Computed values

Calculations on the etch step HBr(g) → Br (on 1 In) + H (on 1 P) (HBr splitting its H-Br bond, starting over In and P) on pristine InP(110) surface (1.47 nm² cell) with HSE06-D3(BJ)//r²SCAN+rVV10 (remark: not checked against measurements) yield a pre-reaction adsorption energy, negative for a bound state of -0.49 eV, a ΔE from the separated reactants to the product of -1.66 eV and an E(lowest product found) − E(separated reactants) for the same dissociation (product bonding may differ from the equation) of -1.82 eV.
With transition-state theory on rev-vdW-DF2//r²SCAN+rVV10, we obtain for the reaction [C4H10O3P]H* + RuCp2 → [C4H10O3P]Ru(C5H5)* + CpH (RuCp2 = bis(cyclopentadienyl)ruthenium) at a full inhibitor layer of butylphosphonic acid (bound by BuPO3H2 → PC4H10O3* + ½ H2; 5.7 per nm²), less one molecule per cell, on pristine Ru(0001) (1.57 nm² cell, gas at 10 Pa) (remark: not checked against measurements; from a constrained structure, not a true saddle; the reference layer relaxed to a lower form; with estimated vibrations) a lg(k/s⁻¹) for the reaction starting from the adsorbed state, 250 °C of -19.9.
Calculations on gaseous MoH2F (name: fluorodihydridomolybdenum) with ωB97M-V//ωB97X-D3(BJ) yield a cation relaxation energy (E_rearranged − E_neutral geometry) of -1.02 eV and an energy change on structural relaxation of the anion after vertical electron attachment of -0.71 eV.
Calculations on a suspended (001)-oriented film, 0.57 nm in thickness, of tetragonal tantalum phosphide (I41md, #109) (4 atomic layers, unlike faces with the top one Ta-terminated) with r2SCAN meta-GGA (remark: this method missed its lab check on elements' work functions; magnetic here, unlike the bulk, perhaps spuriously) yield an electron work function W, mean of the top and bottom sides of 4.83 eV.
Calculations on Ge solute at the Σ5(210)[001] STGB in bcc Mo (substituting on the most compressed Mo site, one solute atom per 0.89 nm²) with r2SCAN meta-GGA (remark: this method missed its lab check) yield an impurity segregation energy with respect to the substitutional position in bulk Mo (negative = attractive) of -0.48 eV.
Calculations on the reaction Al(Me2amd)2* + F* → Al vacancy + AlF(Me2amd)2(g) (Me2amd = N,N'-dimethylacetamidinate) at a top Al atom (originally bonded to 5 F) on α-AlF3(11-20) (1.39 nm² cell) with ωB97M-V//r²SCAN+rVV10 (remark: not checked against measurements) yield a desorption energy (E_des) of the etch product of 5.72 eV.
Calculations on a surface Ru atom (bonded to 2 H, 6 Al and 4 Ru; 0.1 Å above the adsorbate-free surface's top heavy atom) beside intact adsorbed H2 on pristine RuAl(110) (coverage 1.00 per nm²) with RPBE ΔSCF on r²SCAN+rVV10 geometries (remark: its lab check passed, but had no case like this; partly dissociated, with a bond stretched by over 18%; its calibration, in a metal, may not carry over) yield a binding energy of the Ru 3d5/2 photoemission line (zero at the Fermi level, calibrated using one measured line) of 279.05 eV.
With DD-PBE0, we obtain for F on O's site in amorphous InGaZnO4 (at an O site originally bonded to Ga at 1.93 Å, Zn at 1.95 Å, Ga at 1.97 Å, Fermi level at the conduction band minimum, against ½F2 and ½O2) (remark: a learned potential made the glass; not checked against measurements; one site in one model) a defect formation energy, q = +1 of -1.32 eV.